Crystal; System; Method; Remark; Result
BH2OC(CH3)(CHC(CH3)(O))(a) → BHOC(CH3)(CHC(CH3)(O))(a) + H(a) on ruthenium(10-11); -; r²SCAN+rVV10//rev-vdW-DF2; "the same calculation in rev-vdW-DF2 missed its lab check; a lower, chelated state may have been missed; further bonds break past the saddle; the top lies below the separated reactants or products"; E_TS − E_IS, with the adsorbed reactant as initial state -0.05 eV
the reaction AlH(CH3)2* → Al(CH3)2* + H* on Al-terminated Al3Ti(110) precovered with 15.0 F per nm²; 1.4 nm² cell; optB88-vdW//rev-vdW-DF2; "the same calculation in rev-vdW-DF2 missed its lab check on clean surfaces' barriers; the surface itself rearranges; an adsorbed state may be short-lived; the layer has a lower arrangement that the search missed; the saddle has no imaginary mode on a rigid slab; may include a further rebuilding of the surface"; E_TS − E_IS, with the adsorbed reactant as initial state 0.19 eV
the reaction Ta(CH3O)2(NH2)* → Ta(CH3O)(NH2)* + CH3O* on N-terminated ε-TaN(10-11); -; r²SCAN+rVV10//rev-vdW-DF2; the same calculation in rev-vdW-DF2 missed its lab check; E_TS − E_IS, with the adsorbed reactant as initial state 0.53 eV
CH3CHCH2* → CH3CHCH* + H* step on Al-terminated D0₂₃-ZrAl3(110); -; r²SCAN+rVV10//rev-vdW-DF2; the same calculation in rev-vdW-DF2 missed its lab check; "E_TS − E_IS, with the adsorbed reactant as initial state 1.24 eV; TS energy vs. gas-phase reactant 0.28 eV"
the reaction CF3C(O)2CHC(CF3)O* → hfac* + O* on Rh(100); hfac: hexafluoroacetylacetonate; optB88-vdW//rev-vdW-DF2; "the same calculation in rev-vdW-DF2 missed its lab check; the barrier may be too low, as DFT didn't follow the whole path"; E_TS − E_IS, with the adsorbed reactant as initial state 0.38 eV
the reaction Ir(Me-amd)(CO)2* → Ir(Me-amd)(CO)* + CO* on Ir(111) precovered with 5.0 C2H5 per nm²; 1.61 nm² cell, Me-amd: N,N'-dimethylacetamidinate; optB88-vdW//rev-vdW-DF2; the same calculation in rev-vdW-DF2 missed its lab check on clean surfaces' barriers; "E_TS − E_IS, with the adsorbed reactant as initial state 0.37 eV; TS energy vs. gas-phase reactant -0.93 eV; transition-state energy relative to that on the clean surface, both referenced to the gas phase 2.29 eV"
Cl loss from adsorbed cyclo[C(CH3)(SiCl2)CHCHCHCH] to give adsorbed cyclo[C(CH3)(SiCl)CHCHCHCH] and adsorbed Cl on Sc/Si-terminated ScSi(010) (axes ordered c < a < b); -; rev-vdW-DF2; "this method missed its lab check; the saddle is mainly another motion than the bond's breaking; further bonds break past the saddle; the top lies below the separated reactants or products"; E_TS − E_IS, with the adsorbed reactant as initial state 0.02 eV
reaction Ni(CO)* → Ni* + CO* on Al/Ni-terminated NiAl(110) precovered with 4.3 Al(CH3) per nm²; slab cell with a surface area of 0.94 nm²; RPBE//rev-vdW-DF2; the barrier may be too high, as the path starts above the reactants' lowest state; "E_TS − E_IS, with the adsorbed reactant as initial state 1.90 eV; E_a,rev (from separately adsorbed products) 1.29 eV; transition-state energy relative to that on the clean surface, both referenced to the gas phase -0.36 eV"
reaction Hf(CH3O)(MeCp)2(NH3)* → Hf(CH3OH)(MeCp)2(NH2)* on Hf/N-terminated HfN(100); -; r²SCAN+rVV10//rev-vdW-DF2; "the same calculation in rev-vdW-DF2 missed its lab check; the path's real top is probably higher; only an estimate, as no saddle converged"; E_TS − E_IS, with the adsorbed reactant as initial state 0.95 eV
reaction Si2Cl6* → 2 SiCl3* on Ni/Si-terminated NiSi(010) (axes b < a < c); -; optB88-vdW//rev-vdW-DF2; "the same calculation in rev-vdW-DF2 missed its lab check; a lower path, on which other bonds change too, may exist; DFT didn't follow the whole path"; "E_TS − E_IS, with the adsorbed reactant as initial state 0.35 eV; TS energy vs. gas-phase reactant -0.36 eV"
bond-breaking step (CH3)3CNH2* → CH3C(CH2)(CH3)NH2* + hydrogen adatom on molybdenum (110) with a preadsorbed N(CH3)2 density of 3.6 nm⁻²; slab cell with a surface area of 1.12 nm²; rev-vdW-DF2; "this method missed its lab check on clean surfaces' barriers; the layer rearranges into a higher form than its reference, and a lower one may exist"; "E_TS − E_IS, with the adsorbed reactant as initial state 0.79 eV; TS energy vs. gas-phase reactant 0.61 eV; transition-state energy relative to that on the clean surface, both referenced to the gas phase 1.32 eV"
reaction Ru(dmbd)(CO)3* → Ru(dmbd)(CO)2* + CO* on Al-terminated RuAl(100) precovered with 22.3 Ru per nm²; 1.61 nm² cell, dmbd: 2,3-dimethylbutadiene; rev-vdW-DF2; "this method missed its lab check on clean surfaces' barriers; an adsorbed state may be short-lived; it may split as it lands; the search may have missed a lower arrangement of the layer"; E_TS − E_IS, with the adsorbed reactant as initial state 0.19 eV